DFT results

Task: estimate the r2SCAN result for S on O's site in monoclinic HfO2 (P21/c) (on the O site with 3 Hf neighbours at a mean 2.08 Å, net spin 1 μB at charge +1 and 0 μB at charge 0) (remark: it has rearranged away from the named sites; one charge is never the lowest (negative U); the host also self-traps holes; such energies were too low in their lab check).
Answer: vertical hole photoionization energy of the defect in charge state +1 2.11 eV